First-principles data

Si(100)-(2×1) surface with all dimers doubly occupied by F (one per dimer atom), one impact of a neutral 25 eV Ar atom, incident along the normal, aimed at a point 0.1 Å from the middle of the widest gap between the top atoms, on a line that passes 1.89 Å from Si 1.2 Å below the top and 0.15 Å from Si 2.5 Å below the top, slab at 0 K, depths below the host's highest atom, negative above it by r2SCAN molecular dynamics (remark: one trajectory, not a mean) -> gain in potential energy (at 1.2 fs) -0.03 eV, gain in potential energy (at 7.1 fs) 0.01 eV, gain in potential energy (at 13 fs) 0.10 eV, gain in potential energy (at 18.9 fs) 0.22 eV, gain in potential energy (at 24.9 fs) 0.74 eV, gain in potential energy (at 31 fs) 2.91 eV
bare Pt(111) surface, one impact of a neutral 4 eV Xe atom, θi = 45° from the normal, impact parameters b1 = 1.61 Å and b2 = 1.20 Å (both top-layer Pt), Ts = 0 K, depth = 0 at the topmost host atom, negative above by r2SCAN molecular dynamics (remark: one trajectory, not a mean) -> gain in potential energy (at 136.8 fs) 1.22 eV, gain in potential energy (at 172.8 fs) 1.06 eV, gain in potential energy (at 244.8 fs) 0.92 eV, gain in potential energy (at 316.8 fs) 0.68 eV, gain in potential energy (at 388.8 fs) 0.35 eV, gain in potential energy (at 460.8 fs) 0.61 eV